Calculated properties

Within rev-vdW-DF2, an antiparallel bilayer of PtS2 sliding from AbC AcB to AbC BaC stacking (under a vertical pressure of 1 GPa, sites lettered from the bottom, anions in capitals) (remark: not checked against measurements; this method probably binds layers somewhat too strongly) is found to have a sliding barrier of 34.49 meV per unit cell and a sliding barrier per area of 3.166 meV/Å².